Calculated properties

G0W0@r2SCAN run on Li2CaSiO4 (I-42m) finished: minimum vertical band gap from one-shot GW with spin-orbit coupling = 9.10 eV, theoretical offset of the smallest direct gap above the band gap in G0W0 with SOC = 0.48 eV
G0W0@r2SCAN (with r2SCAN's spin-orbit coupling added) run on ZnHfN2 (P3m1) finished: minimum vertical band gap from one-shot GW with spin-orbit coupling = 3.71 eV, theoretical offset of the smallest direct gap above the band gap in G0W0 with SOC = 0.37 eV
G0W0@r2SCAN (with r2SCAN's spin-orbit coupling added) run on ZnAl2Se2S2 (C2) finished: minimum vertical band gap from one-shot GW with spin-orbit coupling = 4.23 eV, theoretical offset of the smallest direct gap above the band gap in G0W0 with SOC = 0.03 eV
G0W0@r2SCAN (with r2SCAN's spin-orbit coupling added) run on Ag2HgI2 (R-3m) finished: minimum vertical band gap from one-shot GW with spin-orbit coupling = 2.38 eV, theoretical offset of the smallest direct gap above the band gap in G0W0 with SOC = 0.03 eV
G0W0@r2SCAN (with r2SCAN's spin-orbit coupling added) run on gahnite (ZnAl2O4) finished: minimum vertical band gap from one-shot GW with spin-orbit coupling = 7.28 eV, theoretical offset of the smallest direct gap above the band gap in G0W0 with SOC = 0.02 eV
G0W0@r2SCAN (with r2SCAN's spin-orbit coupling added) run on CdAl2Se4 (Fd-3m) finished: minimum vertical band gap from one-shot GW with spin-orbit coupling = 2.79 eV, theoretical offset of the smallest direct gap above the band gap in G0W0 with SOC = 0.00 eV
G0W0@r2SCAN (with r2SCAN's spin-orbit coupling added) run on Y2Mo4O15 (P21/c) finished: minimum vertical band gap from one-shot GW with spin-orbit coupling = 5.80 eV, theoretical offset of the smallest direct gap above the band gap in G0W0 with SOC = 0.05 eV
G0W0@r2SCAN (with r2SCAN's spin-orbit coupling added) run on Cd2Ge2SbP3 (C2) finished: minimum vertical band gap from one-shot GW with spin-orbit coupling = 1.03 eV, theoretical offset of the smallest direct gap above the band gap in G0W0 with SOC = 0.00 eV
G0W0@r2SCAN (with r2SCAN's spin-orbit coupling added) run on AgCd2InS4 (Cm) finished: minimum vertical band gap from one-shot GW with spin-orbit coupling = 1.28 eV, theoretical offset of the smallest direct gap above the band gap in G0W0 with SOC = 0.00 eV
G0W0@r2SCAN (with r2SCAN's spin-orbit coupling added) run on Li2In2GeSe6 (Cc) finished: minimum vertical band gap from one-shot GW with spin-orbit coupling = 2.64 eV, theoretical offset of the smallest direct gap above the band gap in G0W0 with SOC = 0.00 eV
G0W0@r2SCAN (with r2SCAN's spin-orbit coupling added) run on In2Ga4O9 (P-3c1) finished: minimum vertical band gap from one-shot GW with spin-orbit coupling = 4.20 eV, theoretical offset of the smallest direct gap above the band gap in G0W0 with SOC = 0.09 eV
G0W0@r2SCAN (with r2SCAN's spin-orbit coupling added) run on Ca5Al2Sb6 (Pbam) finished: minimum vertical band gap from one-shot GW with spin-orbit coupling = 0.77 eV, theoretical offset of the smallest direct gap above the band gap in G0W0 with SOC = 0.00 eV